Calculated properties

Crystal, Symmetry, Functional, Electron band mass [m_0]
C22H24S2, P-1, r2SCAN+D3(BJ), 3.67